First-principles data

[MS-PBEl] BaBiAsB2O7 (space group R3): hole effective mass mh* harmonically averaged over directions = 1.772 m₀
[LDA] Ba2Ga4Te3Se5 (space group Pm): hole effective mass mh* harmonically averaged over directions = 0.683 m₀, energy of mixing ΔE_mix (reference states: BaGa2Te4 and BaGa2Se4, both in space group Cccm) = 10.22 meV atom⁻¹
[BEEF-vdW] CaCu2Te2 (space group P-3m1): hole effective mass mh* harmonically averaged over directions = 0.243 m₀
[mTASK] KHSe (space group R3m): hole effective mass mh* harmonically averaged over directions = 1.434 m₀
[r2SCAN+D3(BJ)-ATM+SOC] ordered Cs0.25K0.25Rb0.5MgBi (space group I4mm): hole effective mass mh* harmonically averaged over directions = 0.333 m₀
[LDA] ordered Ga0.2Al0.8P0.6As0.4 (space group R3m): hole effective mass mh* harmonically averaged over directions = 0.264 m₀
[TASK] ordered SrS0.25Se0.75 (space group Cmmm): hole effective mass mh* harmonically averaged over directions = 0.588 m₀
[r2SCAN] MgIn2GeN4 (space group I-42m): hole effective mass mh* harmonically averaged over directions = 0.338 m₀
[AM05] ordered Sc0.5Ga0.25Al0.25N (space group I-4): hole effective mass mh* harmonically averaged over directions = 2.696 m₀
[r2SCAN] ordered AlP0.2As0.8 (space group I-4m2): hole effective mass mh* harmonically averaged over directions = 0.286 m₀
[PBEsol] Fr3LaF6 (space group I4/m) (remark: doubtful: two programs disagree under PBEsol): hole effective mass mh* harmonically averaged over directions = 1.228 m₀
[LDA] ordered MoSe1.5Te0.5 (space group P-6m2): hole effective mass mh* harmonically averaged over directions = 0.909 m₀
[LDA] InBN2 (space group P-4m2): hole effective mass mh* harmonically averaged over directions = 0.311 m₀
[LDA] Ca2WSeO8 (space group I-4) (remark: doubtful): hole effective mass mh* harmonically averaged over directions = 3.135 m₀
[PBEsol+D3(BJ)] B4N3P (space group Pm): hole effective mass mh* harmonically averaged over directions = 0.298 m₀
[r2SCAN+D3(BJ)] CaZrO3 (space group Cmcm): hole effective mass mh* harmonically averaged over directions = 0.990 m₀
[PBEsol] ordered In0.2Ga0.4Al0.4P (space group Cm): hole effective mass mh* harmonically averaged over directions = 0.424 m₀, Hill shear modulus = 44.91 GPa, E_Hill = 113.8 GPa, ν_VRH = 0.267, Vickers hardness HV from an empirical formula = 6.781 GPa
[LDA] CdSb2 (space group Pna2_1): hole effective mass mh* harmonically averaged over directions = 0.309 m₀
[PBEsol] Hg2SiSe2S2 (space group P1) (remark: doubtful): hole effective mass mh* harmonically averaged over directions = 0.278 m₀
[r2SCAN] Sb3AlAs4 (space group P3m1) (remark: doubtful: it relaxed to a cell whose proportions differ from the given one's by over 8%): hole effective mass mh* harmonically averaged over directions = 0.540 m₀
[TASK] LuScS2BrCl (space group Pmm2) (remark: doubtful): hole effective mass mh* harmonically averaged over directions = 0.739 m₀
[optPBE-vdW] Te4Sb3AsSe2 (space group Cm) (remark: doubtful: the gap is so narrow that the bands may be inverted): hole effective mass mh* harmonically averaged over directions = 0.274 m₀
[PBEsol] Cs3SbS3 (space group R3m): hole effective mass mh* harmonically averaged over directions = 2.192 m₀, Hill shear modulus = 4.48 GPa, E_Hill = 12.00 GPa, C11 = 15.97 GPa, C12 = 4.98 GPa
[MS2] Ba6Se3Te2S (space group C2/m): hole effective mass mh* harmonically averaged over directions = 0.522 m₀